Calculations on InSiO3 in P-31m with PBEsol yield a Debye temperature ΘD from the average sound velocity of 467.9 K.
With PBEsol, we obtain for GaIn₂P₂Sb in Cm, No. 8 a Debye temperature ΘD from the average sound velocity of 275.8 K.
Calculations on Pd₅Co₅Fe₂ in C2/m, No. 12 with PET-OMat-S (machine-learned potential) yield a Debye temperature ΘD from the average sound velocity of 361.0 K.
Calculations on Ti₅C₂N₃ in Immm, No. 71 with PBEsol yield a Debye temperature ΘD from the average sound velocity of 973.7 K.